Simulation summary

At the DFT (PBEsol) level, monoclinic FeCo3B4 (Cm) shows a formation energy from the elements of -0.45 eV per atom.